Simulation summary

compound  space group  system  method  energy of formation [eV]
orthorhombic Ba2MgP2  Cmc21  neutral P monovacancy (8-fold site), 30-atom simulation cell, with respect to the elemental phases  MACE-MPA-0+D3(BJ) (machine-learned potential)  2.86